Formula; System; Functional; Remark; Result
Li_W substitutional defect in amorphous WSi2; mean over sites; PBEsol on r²SCAN geometries; "not checked against measurements; a learned potential made the glass; some hops don't start from their lowest state; sites were chosen for an easy hop of the host's atom"; "E_bind to an adjacent W vacancy (> 0 for attraction) 0.13 eV; migration barrier into a neighboring W vacancy 0.66 eV; activation energy of the vacancy hop relative to that of W itself (difference in barriers minus vacancy binding) -2.00 eV"
Ti_W substitutional defect in amorphous Ta40W35Si25; mean over sites; PBEsol on r²SCAN geometries; "not checked against measurements; a learned potential made the glass; only 1 site gave a value; sites were chosen for an easy hop of the host's atom"; "E_bind to an adjacent W vacancy (> 0 for attraction) -0.12 eV; migration barrier into a neighboring W vacancy 2.05 eV; activation energy of the vacancy hop relative to that of W itself (difference in barriers minus vacancy binding) -0.56 eV"
Ge_W substitutional defect in amorphous W50Si20N30; mean over sites; PBEsol on r²SCAN geometries; "not checked against measurements; a learned potential made the glass; only 1 site gave a value; sites were chosen for an easy hop of the host's atom"; "E_bind to an adjacent W vacancy (> 0 for attraction) 0.27 eV; migration barrier into a neighboring W vacancy 1.18 eV; activation energy of the vacancy hop relative to that of W itself (difference in barriers minus vacancy binding) -1.01 eV"
Li on W's site in amorphous W64B20N16; mean over sites; PBEsol on r²SCAN geometries; "not checked against measurements; a learned potential made the glass; only 2 sites gave a value; sites were chosen for an easy hop of the host's atom"; "E_bind to an adjacent W vacancy (> 0 for attraction) 0.34 eV; migration barrier into a neighboring W vacancy 0.23 eV; activation energy of the vacancy hop relative to that of W itself (difference in barriers minus vacancy binding) -0.83 eV"
Au on W's site in amorphous Ru46W28N26; mean over sites; PBEsol on r²SCAN geometries; "not checked against measurements; a learned potential made the glass; only 1 site gave a value; sites were chosen for an easy hop of the host's atom"; "E_bind to an adjacent W vacancy (> 0 for attraction) -0.91 eV; activation energy of the vacancy hop relative to that of W itself (difference in barriers minus vacancy binding) 0.84 eV"
Ge on W's site in amorphous W4N; mean over sites; r²SCAN; "not checked against measurements; a learned potential made the glass; sites were chosen for an easy hop of the host's atom"; "E_bind to an adjacent W vacancy (> 0 for attraction) 0.28 eV; migration barrier into a neighboring W vacancy 0.46 eV; activation energy of the vacancy hop relative to that of W itself (difference in barriers minus vacancy binding) -0.69 eV"
Mg_W substitutional defect in amorphous W36Si14N50; mean over sites; r²SCAN; "not checked against measurements; a learned potential made the glass; only 1 site gave a value; sites were chosen for an easy hop of the host's atom"; "E_bind to an adjacent W vacancy (> 0 for attraction) 0.77 eV; activation energy of the vacancy hop relative to that of W itself (difference in barriers minus vacancy binding) -0.77 eV"
Ga_W substitutional defect in amorphous W36Si14N50; mean over sites; r²SCAN; "not checked against measurements; a learned potential made the glass; only 1 site gave a value; sites were chosen for an easy hop of the host's atom"; E_bind to an adjacent W vacancy (> 0 for attraction) 0.95 eV
Zr on W's site in amorphous W39Si23N38; mean over sites; PBEsol on r²SCAN geometries; "not checked against measurements; a learned potential made the glass; some hops don't start from their lowest state; sites were chosen for an easy hop of the host's atom"; "E_bind to an adjacent W vacancy (> 0 for attraction) -0.10 eV; migration barrier into a neighboring W vacancy 0.80 eV; activation energy of the vacancy hop relative to that of W itself (difference in barriers minus vacancy binding) -0.53 eV"
Y on W's site in amorphous W2N; mean over sites; r²SCAN; "not checked against measurements; a learned potential made the glass; only 2 sites gave a value; sites were chosen for an easy hop of the host's atom"; E_bind to an adjacent W vacancy (> 0 for attraction) 0.94 eV